DFT results

glassy Ti0.84Pb0.08W0.08O2 / r²SCAN+rVV10 (remark: a learned potential made the glass) / mass density 4.768 g/cm3 / Young's modulus 99.5 GPa / average cation coordination number 5.74 / average bond length 2.003 Å / ΔE_form -3.08 eV/atom
amorphous Si71Al23B6 oxynitride with 30% N / r²SCAN (remark: a learned potential made the glass) / static relative permittivity εr 6.03
amorphous Si95Al5 oxynitride with 72% N / r²SCAN+rVV10 (remark: a learned potential made the glass) / mass density 2.910 g/cm3 / Young's modulus 209 GPa / average cation coordination number 4.02 / average bond length 1.723 Å / ΔE_form -1.51 eV/atom
glassy Ge0.27Sb0.15Te0.29Se0.29 / r²SCAN with HSE06's shift (remark: a learned potential made the glass) / refractive index at 1550 nm 3.770
amorphous Si50La29Ti16Y5 oxide / r²SCAN with HSE06's shift (remark: a learned potential made the glass) / calculated Tauc-plot optical bandgap 4.64 eV / refractive index at 633 nm 1.814
amorphous Si78La22 oxynitride with 16% N / r²SCAN+rVV10 (remark: a learned potential made the glass) / mass density 3.513 g/cm3 / Young's modulus 86.8 GPa / average cation coordination number 4.59 / average bond length 1.928 Å / ΔE_form -2.82 eV/atom
glassy Hf0.37Ta0.34Zr0.29O2.17 / r²SCAN+rVV10 (remark: a learned potential made the glass) / mass density 7.731 g/cm3 / Young's modulus 126 GPa / average cation coordination number 6.27 / average bond length 2.071 Å / ΔE_form -3.45 eV/atom
glassy B0.5Zn0.22Si0.2Al0.08O1.49 / r²SCAN with HSE06's shift (remark: a learned potential made the glass) / calculated Tauc-plot optical bandgap 5.43 eV / refractive index at 633 nm 1.557